Q: What does PBEsol give for trigonal PbAgLiF6 (P312, No. 149)?
A: The electron effective mass m* is 0.74 m0.

Q: What does r2SCAN+D3(BJ) give for trigonal RhK2O2F (P-3m1, No. 164)?
A: The electron effective mass m* is 4.02 m0.

Task: estimate the r2SCAN result for RbLuTe2 (R-3m).
Answer: electron effective mass m* 0.46 m0

Task: estimate the LDA result for K2CdBr2Cl2 (C2/m).
Answer: electron effective mass m* 0.33 m0

Task: estimate the PBEsol result for ScSb3SeTe5 (R3m).
Answer: electron effective mass m* 0.18 m0

Q: What does PBEsol give for orthorhombic AuAgY2Sr2Se2Te4 (Amm2, No. 38)?
A: The electron effective mass m* is 0.73 m0.

Q: What does r2SCAN+D3(BJ) give for MgZn3Se2Te2 (P3m1)?
A: The electron effective mass m* is 0.15 m0.

Task: estimate the r2SCAN result for tetragonal TiBaLi2O4 (I-42m, No. 121) (remark: doubtful).
Answer: electron effective mass m* 2.01 m0

Task: estimate the r2SCAN+rVV10 result for NaVOBr3Cl (P1) (remark: doubtful).
Answer: electron effective mass m* 2.13 m0

Task: estimate the PBEsol result for rhombohedral LuNaPoTe (R-3m, No. 166) ((2,2) superlattice).
Answer: electron effective mass m* 0.42 m0

Task: estimate the vdW-DF2 result for Li2Zn2AsP (Cm) (remark: doubtful: the gap is so narrow that the bands may be inverted).
Answer: electron effective mass m* 0.03 m0

Task: estimate the mTASK result for YGaN2 (I-42d).
Answer: electron effective mass m* 0.60 m0

Task: estimate the HSE06 result for Cs2TlCl5 (I4mm).
Answer: electron effective mass m* 0.67 m0

Task: estimate the vdW-DF2 result for trigonal Sr2SI2 (P-3m1, No. 164).
Answer: electron effective mass m* 0.66 m0

Task: estimate the r2SCAN result for MgSiO3 (Ibam).
Answer: electron effective mass m* 0.50 m0

Q: What does PBEsol give for Ga2Al5As7 (R3m)?
A: The electron effective mass m* is 0.08 m0.

Task: estimate the BLYP result for orthorhombic Al5PAs3Sb (Imm2, No. 44).
Answer: electron effective mass m* 0.12 m0

Q: What does PBEsol give for monoclinic Ti3N4 (C2/m, No. 12) (remark: doubtful: the gap is so narrow that the bands may be inverted)?
A: The electron effective mass m* is 0.48 m0.

Task: estimate the r2SCAN result for tetragonal Mg2TeSe (P4/nmm, No. 129) ((2,2) superlattice).
Answer: electron effective mass m* 0.27 m0

Task: estimate the r2SCAN result for tetragonal BaLi4N2 (I41/amd, No. 141).
Answer: electron effective mass m* 0.34 m0

Task: estimate the PBEsol result for In4BrCl3 (Cm).
Answer: electron effective mass m* 0.22 m0

Task: estimate the r2SCAN+D3(BJ)-ATM result for rhombohedral AlYPAs (R3m, No. 160).
Answer: electron effective mass m* 1.44 m0

Q: What does PBEsol+D4 give for tetragonal KCs2OI (P4/mmm, No. 123)?
A: The electron effective mass m* is 0.35 m0.

Q: What does r2SCAN give for LaTlSSe (P-6m2)?
A: The electron effective mass m* is 1.02 m0.

Task: estimate the PBEsol result for TlScCdF6 (P312).
Answer: electron effective mass m* 0.70 m0

Task: estimate the PBEsol result for monoclinic NbTaGa2O8 (Cm, No. 8) (remark: doubtful).
Answer: electron effective mass m* 1.75 m0

Task: estimate the HSE06 result for trigonal Be4Mg2S3Se3 (P3m1, No. 156).
Answer: electron effective mass m* 0.66 m0

Q: What does WC give for SrPtH2 (R-3m)?
A: The electron effective mass m* is 0.29 m0.

Q: What does r2SCAN give for rhombohedral NbCsCl6 (R-3, No. 148) (remark: doubtful)?
A: The electron effective mass m* is 2.27 m0.

Task: estimate the r2SCAN result for AgAuZnCl4 (I-4).
Answer: electron effective mass m* 0.37 m0

Q: What does r2SCAN+D4 give for tetragonal AgBS2 (I-42d, No. 122)?
A: The electron effective mass m* is 0.37 m0.

Q: What does r2SCAN+SOC give for rhombohedral ZnCd3Te4 (R3m, No. 160)?
A: The electron effective mass m* is 0.09 m0.